Simulation summary

[GGA-PBE] InAgTe2 (space group R3m, no. 160), neutral In monovacancy (VIn), pure-element reservoirs, 28-atom supercell: E_form = 1.49 eV
[GGA-PBE] ε-FeSi (space group P213), neutral Fe vacancy, 32-atom cell, Si-rich: E_form = 0.22 eV